First-principles data

Within HISS, the Zn2Ni3Ti (10-10) surface (P-3m1, no. 164) (10.6 Å slab) is found to have a workfunction of 3.90 eV.
Within DFT-r2SCAN, VTi6ZrN4 (Amm2, no. 38) is found to have an a-axis length of 6.098 Å, a b lattice parameter of 6.999 Å and a c of 7.076 Å.
the Sc5Sb4S (100) surface (I4/mmm, no. 139) (8.1 Å slab) was studied in DFT-PBEsol, where its workfunction equals 4.02 eV.
The (010) surface of LaCoC2 (Cc) (5.4 Å film) was studied in DFT-PBEsol, where its surface formation energy equals 1.39 J/m2.